Simulation summary

TiSi (space group Cmmm), (100) face, film thickness 9.1 Å / LDA (VWN) / density of states within about 0.2 eV of the Fermi energy 0.843 states/eV per atom
Cr<sub>2</sub>In (space group I4/mmm), (101) face, film thickness 8.6 Å / r²SCAN / density of states within about 0.2 eV of the Fermi energy 0.652 states/eV per atom
Ru<sub>3</sub>Al (space group Immm) / optB88-vdW / density of states within about 0.2 eV of the Fermi energy 0.911 states/eV per atom / mean magnitude of the group velocity on the Fermi surface 3.252 10⁵ m/s
Hf2TaNbC4 (space group C2/m), (010) surface, 8.1 Å film / GGA-PBE / density of states within about 0.2 eV of the Fermi energy 0.281 states/eV per atom
TaInSe<sub>2</sub> (space group P-6m2), (11-20) face, film thickness 5.1 Å / GGA-PBEsol / density of states within about 0.2 eV of the Fermi energy 0.523 states/eV per atom
Ba2N (space group R-3m) / r²SCAN / density of states within about 0.2 eV of the Fermi energy 0.552 states/eV per atom / mean magnitude of the group velocity on the Fermi surface 3.021 10⁵ m/s
TaPt<sub>3</sub> (space group Pmmn), (100) face, film thickness 6.8 Å / GGA-PBEsol / density of states within about 0.2 eV of the Fermi energy 0.406 states/eV per atom
face-centered cubic Mg / GGA-PBEsol / density of states within about 0.2 eV of the Fermi energy 0.470 states/eV per atom / mean magnitude of the group velocity on the Fermi surface 11.44 10⁵ m/s